Simulation summary

LiPt3Sn2 (R-3m)
functional: DFT-r2SCAN
total magnetic moment per atom: 0.00 μ_B/atom

hexagonal K$_{2}$GeF$_{6}$ (P6$_{3}$mc)
functional: DFT-r2SCAN
total magnetic moment per atom: 0.00 μ_B/atom

Y$_{2}$CSe (R-3m)
functional: DFT-r2SCAN
total magnetic moment per atom: 0.00 μ_B/atom

CaGaSi (P-6m2)
functional: DFT-r2SCAN
total magnetic moment per atom: 0.00 μ_B/atom

Heusler Ni$_{2}$HfAl
functional: DFT-r2SCAN
total magnetic moment per atom: 0.00 μ_B/atom

Ba2Ca2TlAs (P4mm)
functional: DFT-r2SCAN
total magnetic moment per atom: 0.00 μ_B/atom

ordered GaSe$_{0.75}$S$_{0.25}$ (R3m)
functional: r²SCAN+rVV10
total magnetic moment per atom: 0.00 μ_B/atom

MgMoB4 (Cmmm, no. 65)
functional: DFT-r2SCAN
total magnetic moment per atom: 0.00 μ_B/atom

K$_{2}$TaNbO$_{6}$ (R3m)
functional: DFT-r2SCAN
total magnetic moment per atom: 0.00 μ_B/atom

Li$_{2}$Sr$_{3}$Ge$_{3}$ (Cmcm)
functional: r²SCAN+rVV10
total magnetic moment per atom: 0.00 μ_B/atom

MgZnSi2O6 (C2/c)
functional: DFT-r2SCAN
total magnetic moment per atom: 0.00 μ_B/atom

Ba2NiSi3 (P-62m)
functional: DFT-r2SCAN
total magnetic moment per atom: 0.00 μ_B/atom

LaPaN$_{2}$Se (I4mm)
functional: r²SCAN+rVV10
total magnetic moment per atom: 0.00 μ_B/atom

Na$_{2}$ZnCl$_{4}$ (I-42m)
functional: DFT-r2SCAN
total magnetic moment per atom: 0.00 μ_B/atom

Sr$_{2}$Pd$_{3}$P$_{3}$ (Immm)
functional: DFT-r2SCAN
total magnetic moment per atom: 0.00 μ_B/atom

Sr4SnTe5 (Imm2)
functional: DFT-r2SCAN
total magnetic moment per atom: 0.00 μ_B/atom